r²SCAN gives orthorhombic As2AuSn3 (No. 71) an absorption cross section per particle volume (C_abs/V) for a small sphere immersed in water, 400 to 700 nm of 7.7 μm²/μm³ and an absorption cross section per particle volume (C_abs/V) for a small sphere immersed in water, 700 to 1350 nm of 1.9 μm²/μm³.
r²SCAN predicts that monoclinic CCoMoSi2Y2 (No. 8) has an elastic modulus c11 of 237 GPa, an elastic modulus c12 of 83.5 GPa, an elastic modulus c13 of 70.9 GPa, an elastic modulus c22 of 170 GPa, an elastic modulus c23 of 118 GPa and an elastic modulus c33 of 195 GPa.
r2SCAN+rVV10 predicts that grumiplucite (Bi2HgS4) (C2/m) has a hole effective mass along the a axis of 0.41 m0, a hole effective mass along the b axis of 0.43 m0 and an effective hole mass along the ab-plane normal of 3.7 m0.
r²SCAN gives CsCl-type MgPd (Pm-3m) an average volume of magnesium atoms by Bader partitioning of 5.5 Å3 and an average volume of palladium atoms by Bader partitioning of 25.9 Å3.
HSE06 predicts that tetragonal CaMo2O8Y (No. 82) has a calculated energy band gap of 1.6 eV.
r2SCAN+rVV10 gives monoclinic Cs2SSeSiTe (No. 12) a density-of-states mass of conduction electrons of 1.6 m0, an effective conduction band density of states (300 K) of 4.9e+19 per cm³, a ΔE to next CB of 0.25 eV, a m_h of 1.1 m0, a m*_DOS,h of 1.3 m0 and a valence band effective density of states N_v at 300 K of 3.6e+19 per cm³.
HSE06 predicts that orthorhombic Cm3AsSe2 (No. 71) has a calculated energy band gap of 0.0 eV.
r²SCAN predicts that Mg3Pt2In (Fd-3m) has a ΔH_f of -0.7 eV per atom.
r²SCAN predicts that tetragonal Cs2F7KMg2 (No. 139) has a basal-plane hole effective mass of 2.6 m0 and a c-axis hole effective mass of 15 m0.
r²SCAN predicts that tetragonal GeRhRuV (No. 119) has an absorptive part ε_2 of the interband dielectric function averaged from 800 to 2500 nm of 29.
r²SCAN gives trigonal Na6OTe2 (No. 164) a calculated direct gap E_g,dir with spin-orbit coupling included of 1.91 eV.
r²SCAN gives tetragonal GaV8 (No. 139) (remark: metallic, and in good metals electrons carry most of the heat) a bulk modulus divided by modulus of rigidity of 3.06, a compressional wave velocity of 5.81 km s⁻¹, a shear-wave speed c_s of 2.77 km s⁻¹, a Debye sound velocity v_D of 3.12 km s⁻¹, a T_D of 389 K and a minimum lattice contribution to the thermal conductivity of 1.1 W/(m·K).